Task: estimate the harmonic transition-state theory on r2SCAN+rVV10//rev-vdW-DF2 result for the reaction SiH3CH3* → SiH2CH3* + H* on Co/Si-terminated CoSi(100) precovered with 1.9 (Cp) per nm² (1.56 nm² cell) (remark: the same calculation in rev-vdW-DF2 missed its lab check on clean surfaces' barriers; the slab's lower magnetic state isn't used).
Answer: log10 of the reverse rate constant in s⁻¹ at 300 °C, per site at unit coverages 8.3 and log10 of the reactive sticking probability at 300 °C, assuming no blocking by the layer 0.0

Q: What does harmonic transition-state theory on RPBE//rev-vdW-DF2 give for NH3(ads) → NH2(ads) + H(ads) on acetylacetonate-covered Mo(110) (2.3 ligands/nm²) (1.75 nm² cell, acac: acetylacetonate) (remark: the layer rearranges into a lower form than its reference; the layer has a lower arrangement that the search missed)?
A: The log10 of the reverse rate constant in s⁻¹ at 300 °C, per site at unit coverages is 1.5.

Task: estimate the harmonic transition-state theory on r2SCAN+rVV10//rev-vdW-DF2 result for the dissociation of adsorbed HCHO into adsorbed CH2 and O on C2H5-precovered Ru(0001) (5.9 C2H5 per nm²) (A = 1.02 nm²) (remark: the same calculation in rev-vdW-DF2 missed its lab check on clean surfaces' barriers; the layer rearranges into a higher form than its reference, and a lower one may exist).
Answer: log10 of the reverse rate constant in s⁻¹ at 300 °C, per site at unit coverages -6.4

Q: What does harmonic transition-state theory on RPBE//rev-vdW-DF2 give for the reaction Ir(cod)(Cp)* + O* → Ir(cyclo[CCHCHCHCH])(cod)* + OH* on Ir(111) (cod: 1,5-cyclooctadiene) (remark: an adsorbate's ring lies on the surface, and has nearly left its metal; a lower path, on which other bonds change too, may exist; only an estimate, as no saddle converged)?
A: The log10 of the reverse rate constant in s⁻¹ at 300 °C, per site at unit coverages is -5.0.

Q: What does harmonic transition-state theory on rev-vdW-DF2 give for the elementary step Ni(cyclo[CCHCHCHCH])(NO)* → Ni(NO)* + cyclo[CCHCHCHCH]* over NiAl(100) with Al termination (remark: this method missed its lab check on barriers; a lower path, on which other bonds change too, may exist)?
A: The log10 of the reverse rate constant in s⁻¹ at 300 °C, per site at unit coverages is 6.6.

Q: What does harmonic transition-state theory on rev-vdW-DF2 give for the reaction MoOBr* → MoBr* + O* on Si-terminated Mo3Si(110) precovered with 8.9 O per nm² (1.35 nm² cell) (remark: this method missed its lab check on clean surfaces' barriers; the surface itself rearranges; the layer rearranges into a lower form than its reference; the layer has a lower arrangement that the search missed; the layer rearranges into a higher form than its reference, and a lower one may exist)?
A: The log10 of the reverse rate constant in s⁻¹ at 300 °C, per site at unit coverages is 5.8.

Q: What does harmonic transition-state theory on r2SCAN+rVV10//rev-vdW-DF2 give for the reaction Rh(CH3)(PF3)2* → Rh(PF3)2* + CH3* on Rh(100) (remark: the same calculation in rev-vdW-DF2 missed its lab check on barriers; a ligand is bound by another atom than usual; the barrier may be far too high, as the path may not begin at the reactant's lowest pose)?
A: The log10 of the reverse rate constant in s⁻¹ at 300 °C, per site at unit coverages is 7.8.

Q: What does harmonic transition-state theory on rev-vdW-DF2 give for the reaction H2* → 2 H* on Si-terminated IrSi(011) (axes b < a < c) precovered with 15.3 Si per nm² (A = 1.57 nm²) (remark: this method missed its lab check on clean surfaces' barriers; the surface itself rearranges; the layer is metastable)?
A: The log10 of the reverse rate constant in s⁻¹ at 300 °C, per site at unit coverages is -4.9.